Computed values

We ran HISS on interstitial Ga in beta-Ga2O3 (space group C2/m) (net spin 1 μB at charge +2 and 0 μB at charge +1) (remark: one charge is never the lowest (negative U); such values missed their lab check) and found that its reorganisation energy λ for q = +2, starting at the q = +1 equilibrium geometry is 1.51 eV, its Huang–Rhys factor on the q = +2 potential energy surface, starting from the q = +1 structure is 40, its effective phonon energy ħΩ in charge state +2, along the +2/+1 configuration coordinate is 33 meV, its reorganisation energy λ for q = +1, starting at the q = +2 equilibrium geometry is 1.25 eV, its Huang–Rhys factor on the q = +1 potential energy surface, starting from the q = +2 structure is 31 and its effective phonon energy ħΩ in charge state +1, along the +2/+1 configuration coordinate is 36 meV.
When a surface Ru atom (bonded to O and 9 Ru, and to Ga of the adsorbate; 1.1 Å below the adsorbate-free surface's top heavy atom; one of 3 alike) beside reacted GaEt3 (split into C4H10Ga (on Ru) and C2H5 (on Ru)) on Ru(0001)-(2×2) with 0.25 ML of O in hcp sites (θ = 0.99 nm⁻²) is calculated with r2SCAN on r2SCAN+rVV10 geometries (remark: other products may be lower), the ground-state q_Bader(Ru) is 0.18 e, the final-state Bader charge of Ru, including the core-hole charge is -0.12 e and the difference between the highest and lowest initial-state Ru 3d5/2 shifts of like atoms is 0.19 eV.
When CHC adsorbed on the Si-terminated TiSi(210) surface (b < c < a) is calculated with rev-vdW-DF2, the net adsorbate charge (Bader partitioning of the electron density) is -2.01 e, the work function change upon adsorption at one adsorbate per 0.97 nm² is -0.08 eV and the highest unscaled harmonic adsorbate frequency ω_max is 3012 cm⁻¹.
We ran r²SCAN on vacant O site in low-density amorphous InGaZnO4 (mass density 5.53 g/cm³) (168-atom cell, configuration 2, Fermi energy at the conduction band edge, ½O2 reference) (remark: a learned potential made the glass; not checked against measurements) and found that its ΔEf(min) + ΔEm(long-range) for charge state +2 is 3.87 eV.
We ran r²SCAN on a defect pair of N at an interstitial site and Sb on a lattice site in silicon (charge +2, Cs symmetry, local vibrational mode: the 2nd highest of 2) and found that its isotopic shift in harmonic frequency on replacing the defect's ¹⁴N with ¹⁵N is -21.9 cm⁻¹.
When the reaction Rh(acac)3* → Rh(CH3C(O)CHC(CH2)O)(acac)2* + H* on Rh(111) precovered with 2.5 CH3 per nm² (1.57 nm² cell, acac: acetylacetonate) is calculated with harmonic transition-state theory on optB88-vdW//rev-vdW-DF2 (remark: the same calculation in rev-vdW-DF2 missed its lab check on clean surfaces' barriers; the search may have missed a lower arrangement of the layer; any barrier to entering the layer is left out; may be too fast, as any rise to the separated fragments isn't counted), the log10 of the reactive uptake coefficient at 300 °C, excluding site blocking by the layer is 0.0.
When K at an interstitial site in α-quartz silica (charge state +1) is calculated with r²SCAN (remark: such values missed their lab check), the initial-state O 1s BE shift vs. the perfect crystal (avg. of 2 atoms, 2.4 Å from defect center) is 1.17 eV, the initial-state O 1s BE shift vs. the perfect crystal (avg. of 2 atoms, 2.6 Å from defect center) is 1.23 eV, the initial-state O 1s BE shift vs. the perfect crystal (avg. of 2 atoms, 2.7 Å from defect center) is 1.15 eV, the initial-state O 1s BE shift vs. the perfect crystal (avg. of 2 atoms, 3.1 Å from defect center) is 0.99 eV and the O 1s EB(defective) − EB(pristine) in the initial-state picture for an atom 3.4 Å from the defect centre is 0.85 eV.
We ran HSE06 (relaxed in HSE06) on the V_O-2H complex in a-InGaO with In:Ga = 1:5 (mean over sites, Fermi level at the conduction band minimum, against ½O2 and ½H2) (remark: a learned potential made the glass; not checked against measurements) and found that its E_form, charge state +2 is 4.09 eV and its E_form, charge state 0 is 4.10 eV.
We ran r2SCAN on r2SCAN+rVV10 geometries on the reaction Ti-O + NH3 → Ti-NH2 + H-O of one molecule with one Ti-O bond in a-TiO2 (reaction at the bond whose TS lies lowest of those examined) (remark: barely checked against measurements; a learned potential made the glass; probably about 0.2 eV too low, to judge by coupled cluster on molecules; the search is unsure in glasses with a metal; the attacked bond doesn't fully break) and found that its Ea (from the molecule's lowest state next to the bond) is 1.07 eV.
We ran r2SCAN-D4//ωB97X-D3(BJ) on free-electron capture by gas-phase C2F2 with loss of neutral CF to form CF⁻ (parent molecule: difluoroacetylene) (remark: not checked against measurements) and found that its thermochemical threshold Eth(0 K) is 4.19 eV.
We ran r2SCAN+rVV10 on the reaction O-H* + MoO2Cl2 → O-MoOCl2(OH)* at a full inhibitor layer of butylphosphonic acid (bound by BuPO3H2 + OH* → PC4H10O3* + H2O; 4.7 per nm²), less one molecule per cell, on a-Ta2O5 (4.7 OH/nm²) (simulation cell cross-section 1.27 nm²) (remark: a surface atom is drawn up, over an unknown barrier; an unconfirmed saddle; one patch of a glass that a learned potential made; the reference layer relaxed to a lower form; the slab has a lower form) and found that its Bader charge of the reacting H atom at the transition state is 0.63 e and its Bader charge of the reacting Mo atom at the transition state is 2.54 e.
We ran r²SCAN on a Ga atom (bonded to 4 O; 3.56 Å from the defect) at an O vacancy (charge 0; the missing O was bonded to 1 In, 1 Ga and 1 Zn; nearest metals Zn at 1.7 Å, In at 2.0 Å, Ga at 2.6 Å, Zn at 3.2 Å and Ga at 3.6 Å) in amorphous indium gallium zinc oxide with an atomic ratio of In:Ga:Zn = 1:3:2 (remark: such values missed their lab check; a learned potential made the glass) and found that its gallium-71 quadrupolar coupling C_Q is 15.6 MHz and its EFG asymmetry parameter η is 0.56.
We ran a mean-field microkinetic model on optB88-vdW//rev-vdW-DF2 (worse than guessing on published processes) on thermal ALD of RhAl on Al/Rh-terminated RhAl(110) from RhCp(CO)2, then Al(CH3CH(CH2)CH3)3 (doses: 10 Pa for 2 s then 100 Pa for 10 s, with 5 s purges) (remark: this model missed its lab check; the model has no sink for the precursor's carbon, so any that stays limits growth; no growth of RhAl, with solid C favoured; that may be false, as this functional puts deposition too far uphill; the co-reactant alone keeps depositing its own metal) and found that its net Al atom uptake per ALD cycle at 200 °C is 0.00 atoms/nm², its net Rh atom uptake per ALD cycle at 200 °C is 0.00 atoms/nm², its net Al atom uptake per ALD cycle at 300 °C is 0.00 atoms/nm², its net Rh atom uptake per ALD cycle at 300 °C is 0.00 atoms/nm², its net Al atom uptake per ALD cycle at 400 °C is 0.00 atoms/nm² and its net Rh atom uptake per ALD cycle at 400 °C is 0.00 atoms/nm².
We ran scalar-relativistic PBE0 on an isolated pair of neutral Mg and K atoms (lowest electronic state found, head-on collision, by centre-of-mass energy) (remark: not checked against measurements) and found that its classical turning point at 1000 eV is 0.4146 Å and its classical turning point at 3000 eV is 0.2513 Å.
When Co replacing Hf in m-hafnium oxide (total spin moment of 4 μB in the +1 charge state and 5 μB in the 0 charge state, with a metastable structure in the +1 charge state) is calculated with DD-r2SCAN (remark: the same atoms are lower as another defect; may be a broken-symmetry spin state), the offset ΔQ of the potential energy curve minima for charge states +1 and 0 is 3.42 amu^½ Å and the maximum atomic displacement between charge states +1 and 0 is 0.16 Å.
When the isolated neutral O–La diatomic system (lowest state found, head-on (180° c.m. scattering), c.m. energies) is calculated with scalar-relativistic MP2 (remark: not checked against measurements), the classical turning point at 1000 eV is 0.4761 Å.
We ran PBE0-D3(BJ)//ωB97X-D3(BJ) on H⁺ fragment ion production via e⁻ + SO(OH)2 → SO2(OH) + H⁺ + 2e⁻ in the gas phase (parent molecule: sulfurous acid) (remark: not checked against measurements) and found that its thermochemical threshold Eth(0 K) is 17.18 eV.
We ran r²SCAN on F replacing O in ordered Hf0.5Zr0.5O2 (space group Pc) (alloy with ordered site occupancies, energetically preferred defect structure taken separately for each charge) (remark: not checked against measurements) and found that its Ω_rel for q = -1 with EF at the valence-band maximum is 4.7 Å^3, its relaxation volume in charge state -1 with the Fermi level at the conduction band minimum is 2.6 Å^3, its formation energy shift per percent of tensile biaxial (001) strain, q = -1, at EF = EV is 7 meV/% and its dE^f/dε under [100] uniaxial tension, charge state -1, EF = EV is 27 meV/%.
We ran rev-vdW-DF2 on titanium substituted for one silicon atom 2.6 Å beneath the silicon-terminated (011) surface of RhSi with the MnP-type structure (cell edges b₀ < a₀ < c₀) (remark: this method missed its lab check on pure metals) and found that its reaction energy ΔE for host + Ti(s) → Ti-substituted host + Si(s) is 0.31 eV and its segregation energy ΔE_seg referenced to a like site 4.2 Å beneath the surface (negative values favour this site) is -0.75 eV.
We ran HSE06 on r2SCAN geometries (VASP) on As_P at the (111) intrinsic stacking fault in indium phosphide (space group F-43m) (q = 0, with respect to the same defect in the bulk) (remark: not checked against measurements) and found that its site energy at 0.4 Å from the fault center toward the anion face (hexagonal stacking) is 0.001 eV and its segregation energy in a hexagonally stacked layer 3.0 Å from the fault centre towards the cation face is 0.000 eV.
When H2S adsorbed on fluorinated monoclinic ZrO2(-111), with 18.0 F per nm² (coverage 0.75 per nm², intact) is calculated with RPA+rSE@PBEsol//r2SCAN+rVV10 (remark: not checked against measurements; the surface is metastable, as it has a lower form; a bond of the surface opens), the adsorption energy E_ads (negative = exothermic) is -0.63 eV.
We ran transition-state theory on optB88-vdW//r2SCAN+rVV10 on the reaction RuO4 → RuO3* + O* at a full inhibitor layer of 1,3-dimethylimidazol-2-ylidene (bound by IMe → C5H7N2* + ½ H2; 3.4 per nm²) on bare copper(111) (supercell area 1.48 nm², p_gas = 10 Pa) (remark: not checked against measurements; the inhibitors move aside, over an unknown barrier; with estimated vibrations) and found that its kB T² d ln k/dT for the reaction from the adsorbed state at 250 °C is 0.96 eV, its log10 of the first-order rate constant for reaction of the adsorbed species, in s⁻¹, at 250 °C is 3.9, its log10 of the reverse rate constant in s⁻¹ at 250 °C is 7.2 and its log10 of forward reaction events per site per second at 250 °C, disregarding the reverse reaction is 3.7.
We ran r²SCAN on Hf0.5Zr0.5O2, polar orthorhombic phase (Pca21) (ε = -2% (biaxial), (001) film, Hf16Zr16O64 SQS supercell, uniform P reversal, oxygen moving across the cation planes via a Pbcm structure) (remark: not checked against measurements) and found that its polarisation switching barrier is 152.4 meV per formula unit and its Ps = ΔP/2 along the c axis is 66.6 μC/cm².
We ran B2GP-PLYP-D3(BJ)//ωB97X-D3(BJ) on the gas-phase dissociative ionization e⁻ + Mo(EtCp)(CO)2 → Mo(EtCp)(CO)⁺ + CO + 2 e⁻ (remark: not checked against measurements) and found that its thermochemical threshold Eth(0 K) is 8.50 eV.
When the second transition state for Ge–O bond cleavage in Ge(OGeH3)(OH)2-OGeH3 (GeO2 cluster model) by HF in aqueous solution (3 further explicit waters, etchant at 1 mol/L, associative path; at this point: H transfer) is calculated with ωB97M-V/SMD//B3LYP-D4, the WBI of the Ge–O bond to the leaving group is 0.52, the net atomic charge of the germanium centre from intrinsic atomic orbitals is 1.74 e and the partial charge on the leaving oxygen from intrinsic atomic orbital analysis is -0.87 e.
We ran rev-vdW-DF2 on the reaction CH3C(C)CH2* → CH3C(C)CH* + H* on Ir(111) (remark: this method missed its lab check) and found that its forward activation barrier from the adsorbed reactant is 0.68 eV.
When Na replacing As in arsenic triselenide (space group C2/m) (4i Wyckoff site, 3 Se neighbours, mean distance 2.47 Å) is calculated with DD-RSH-CAM, the d_min(Na–Se), q = 0 is 2.92 Å, the displacement of Na from the lattice site in charge state 0 is 0.58 Å, the d_min(Na–Se), q = -2 is 2.90 Å and the displacement of Na from the lattice site in charge state -2 is 0.61 Å.
When the vapor-phase elimination of atomic F from SOF to give SO is calculated with CCSD(T)//ωB97X-D3(BJ) (remark: not checked against measurements), the bond dissociation energy at 0 K is 3.60 eV.
When the isolated neutral Ta–Bi diatomic system (spin-polarized (unrestricted), lowest state found) is calculated with scalar-relativistic r2SCAN, the expectation value of the total spin-squared operator S² at r = 1 Å is 0.00, the expectation value of the total spin-squared operator S² at r = 1.1 Å is 0.00, the expectation value of the total spin-squared operator S² at r = 1.2 Å is 2.01, the expectation value of the total spin-squared operator S² at r = 1.3 Å is 2.01, the expectation value of the total spin-squared operator S² at r = 1.4 Å is 2.19 and the expectation value of the total spin-squared operator S² at r = 1.5 Å is 2.34.
We ran PBEsol + transition-state theory with r2SCAN vibrations on Al2Sc (space group Fd-3m) (0.2 at.% Al-rich) (remark: the same calculation in r2SCAN missed its lab check on diffusion in compounds; a lower path may exist) and found that its Ea(Df.u., 300 °C) for net transport of whole formula units, non-tracer is 2.23 eV, its lg(D/(cm²/s)) for net, non-tracer transport of entire formula units, T = 100 °C is -32.9, its lg(D/(cm²/s)) for net, non-tracer transport of entire formula units, T = 300 °C is -21.7 and its lg(D/(cm²/s)) for net, non-tracer transport of entire formula units, T = 400 °C is -18.8.
When the reaction Al* + 3 F* + 2 SiBr4(g) → Al vacancy + AlFBr2(g) + 2 SiFBr3(g) at a top Al atom (originally bonded to 3 O and 3 F) on fluorinated α-Al2O3(0001), with 15.3 F per nm² (1.37 nm² cell) is calculated with HSE06-D3(BJ)//r2SCAN+rVV10 (remark: r2SCAN+rVV10 missed its lab check on which materials etch), the overall reaction energy per removed atom is 4.07 eV.
When polar orthorhombic (Pca21) HfO2 with Al on 3.12% of the cation sites and Ta on 3.12% of the cation sites (stress-free, one quasi-random Hf30AlTaO64 cell, lowest unconstrained path found for polarization reversal in 32 formula units) is calculated with r2SCAN+rVV10, the average volume per cation in the transition-state structure is 33.06 Å^3 and the calculated bandgap energy (at the transition state) is 4.44 eV.